{"formula": "Na2MnIn2O6", "sg": "C2/m", "xc": "r²SCAN+U shifted to the HSE06 gap", "zero-frequency electronic refractive index": 1.98, "high-frequency relative permittivity": 3.91, "589 nm refractive index": 2.05, "long-wavelength Δn": 0.193, "birefringence at a wavelength of 589 nm": 0.227, "νd": 18}
{"formula": "orthorhombic Np₂MgCaO₈", "sg": "Cmmm, #65", "xc": "r²SCAN shifted to the HSE06 gap", "zero-frequency electronic refractive index": 2.08, "high-frequency relative permittivity": 4.34, "589 nm refractive index": 2.15, "long-wavelength Δn": 0.337, "birefringence at a wavelength of 589 nm": 0.386, "νd": 23}
{"formula": "monoclinic SnBa₂Rb₄P₄", "sg": "Cc, #9", "xc": "r²SCAN+rVV10 shifted to the HSE06 gap", "zero-frequency electronic refractive index": 2.52, "high-frequency relative permittivity": 6.37, "589 nm refractive index": 2.88, "long-wavelength Δn": 0.068, "birefringence at a wavelength of 589 nm": 0.080, "direct-transition absorption onset at α = 1 × 10⁴ cm⁻¹ [eV]": 1.59}
{"formula": "InTa3(PO4)6", "sg": "Pc", "xc": "r²SCAN shifted to the HSE06 gap", "zero-frequency electronic refractive index": 1.73, "high-frequency relative permittivity": 2.99, "589 nm refractive index": 1.76, "long-wavelength Δn": 0.005, "birefringence at a wavelength of 589 nm": 0.006, "νd": 37}
{"formula": "triclinic C₂₆H₂₀B₂F₈N₈Pd", "sg": "P1̄, #2", "xc": "r²SCAN+rVV10 shifted to the HSE06 gap", "zero-frequency electronic refractive index": 1.83, "high-frequency relative permittivity": 3.35, "589 nm refractive index": 1.90, "long-wavelength Δn": 0.552, "birefringence at a wavelength of 589 nm": 0.650, "νd": 15}
{"formula": "WMoTe4", "sg": "Cmm2", "xc": "r²SCAN+rVV10 shifted to the HSE06 gap", "zero-frequency electronic refractive index": 3.76, "high-frequency relative permittivity": 14.1, "589 nm refractive index": 4.54, "long-wavelength Δn": 0.831, "birefringence at a wavelength of 589 nm": 1.093, "direct-transition absorption onset at α = 1 × 10⁴ cm⁻¹ [eV]": 1.45}
{"formula": "orthorhombic ordered KLi₂Sb₀.₅As₀.₅", "sg": "Pmm2, #25", "xc": "r²SCAN shifted to the HSE06 gap", "zero-frequency electronic refractive index": 2.45, "high-frequency relative permittivity": 6.01, "589 nm refractive index": 2.89, "long-wavelength Δn": 0.040, "birefringence at a wavelength of 589 nm": 0.258, "direct-transition absorption onset at α = 1 × 10⁴ cm⁻¹ [eV]": 1.95}
{"formula": "rhombohedral La₄Ca₃O₉", "sg": "R3, #146", "xc": "r²SCAN shifted to the HSE06 gap", "zero-frequency electronic refractive index": 1.90, "high-frequency relative permittivity": 3.61, "589 nm refractive index": 1.94, "long-wavelength Δn": 0.028, "birefringence at a wavelength of 589 nm": 0.030, "νd": 37}
{"formula": "trigonal Mg₅SrP₄", "sg": "P3̄m1, #164", "xc": "r²SCAN shifted to the HSE06 gap", "zero-frequency electronic refractive index": 2.72, "high-frequency relative permittivity": 7.40, "589 nm refractive index": 3.00, "long-wavelength Δn": 0.070, "birefringence at a wavelength of 589 nm": 0.122, "direct-transition absorption onset at α = 1 × 10⁴ cm⁻¹ [eV]": 2.75}
{"formula": "monoclinic CrIn₂F₈", "sg": "C2/m, #12", "xc": "r²SCAN+U shifted to the HSE06 gap", "zero-frequency electronic refractive index": 1.54, "high-frequency relative permittivity": 2.37, "589 nm refractive index": 1.59, "long-wavelength Δn": 0.025, "birefringence at a wavelength of 589 nm": 0.085, "direct-transition absorption onset at α = 1 × 10⁴ cm⁻¹ [eV]": 2.48}
{"formula": "C9H10BF4NO2", "sg": "P-1", "xc": "r²SCAN+rVV10 shifted to the HSE06 gap", "zero-frequency electronic refractive index": 1.72, "high-frequency relative permittivity": 2.95, "589 nm refractive index": 1.79, "long-wavelength Δn": 0.498, "birefringence at a wavelength of 589 nm": 0.629, "νd": 12}
{"formula": "Pb2CeFeO6", "sg": "R3", "xc": "r²SCAN+U shifted to the HSE06 gap", "zero-frequency electronic refractive index": 2.74, "high-frequency relative permittivity": 7.51, "589 nm refractive index": 2.62, "long-wavelength Δn": 0.032, "birefringence at a wavelength of 589 nm": 0.287, "direct-transition absorption onset at α = 1 × 10⁴ cm⁻¹ [eV]": 1.27}